Calculated properties

r2SCAN+rVV10 predicts that MgNi<sub>5</sub>As<sub>4</sub> in P4<sub>1</sub> has a calculated density of 7.24 g/cc, an energy relative to competing phases of 130 meV per atom, a cohesive energy of the solid of 4.12 eV atom⁻¹ and a D(E<sub>F</sub>) of 0.41 per eV per atom.

r2SCAN meta-GGA gives Ge3Si in Pmma a calculated density of 4.63 g/cc, an energy relative to competing phases of 7 meV per atom and a cohesive energy of the solid of 4.07 eV atom⁻¹.

r2SCAN meta-GGA gives CrPd<sub>5</sub>Ag<sub>4</sub> in R-3m a calculated density of 10.72 g/cc, an energy relative to competing phases of 33 meV per atom, a cohesive energy of the solid of 3.62 eV atom⁻¹ and a D(E<sub>F</sub>) of 0.53 per eV per atom.

r2SCAN meta-GGA gives ErHfZnSi<sub>2</sub> in P4/mbm a calculated density of 8.68 g/cc, an energy relative to competing phases of 111 meV per atom and a D(E<sub>F</sub>) of 0.21 per eV per atom.

r2SCAN meta-GGA gives ZnPd<sub>2</sub>SiO<sub>5</sub> in P222<sub>1</sub> a calculated density of 5.78 g/cc, an energy relative to competing phases of 55 meV per atom and a cohesive energy of the solid of 4.76 eV atom⁻¹.

r2SCAN meta-GGA gives Ba<sub>4</sub>CoFeN<sub>4</sub> in P2<sub>1</sub>/m a calculated density of 5.33 g/cc, an energy relative to competing phases of 32 meV per atom and a cohesive energy of the solid of 4.32 eV atom⁻¹.

r2SCAN meta-GGA gives CuBS<sub>2</sub> in R-3m a calculated density of 4.06 g/cc, a cohesive energy of the solid of 3.79 eV atom⁻¹ and a D(E<sub>F</sub>) of 0.119 per eV per atom.

r2SCAN+rVV10 gives Tl(OH)3 in R-3 a calculated density of 6.21 g/cc, an energy relative to competing phases of -3 meV per atom and a cohesive energy of the solid of 3.55 eV atom⁻¹.